- CH3CH(CH3)OH on C2H5-precovered Ru(0001) (4.9 C2H5/nm²), 1.02 nm² cell: rev-vdW-DF2 (remark: the layer has a lower arrangement that the search missed; the search may have missed a lower arrangement of the layer) shortest bond from adsorbate O to surface Ru 2.38 Å, C-C bond length within the adsorbate 1.52 Å, C-O bond length within the adsorbate 1.46 Å